Crystal; Space group; System; Method; Volume [Å³/atom]
PtNi₂; I4/mmm, tetragonal; uniaxially strained by -1.6% along [110]; PET-OMat-S (machine-learned potential); 12.5